At the DFT-HSE06 level, Hf4Si3Ge (Pm) (on the lattice of Pt4Si3Ge) shows a DOS near EF (about ±0.2 eV) of 0.205 states/eV per atom.
At the LAK level, WRu₂Zn (Fm3̄m) (at 5 GPa) shows a DOS near EF (about ±0.2 eV) of 0.100 states/eV per atom.